At the DFT-HSE06 level, a substitutional bromine impurity at the oxygen site (site 1 of 3) in Ba2YFe3O8 [P4/mmm, No. 123] (12.5% Br) (remark: not the ground state) shows a total spin magnetic moment of the cell of 14 μB and a max. atomic spin moment ms of 3.969 μB.